Calculated properties

Crystal & Space group & Method & 3d-projected electron count per Mn site in the occupied bands & DOS-weighted average of E − E_F over occupied Mn 3d states [eV] & 2p-projected electron count per O site in the occupied bands & DOS-weighted average of E − E_F over occupied O 2p states [eV] \\
\hline
Ba4LaMn3O12 & R-3m & r²SCAN+U & 4.8 & -3.46 & 5.0 & -1.95 \\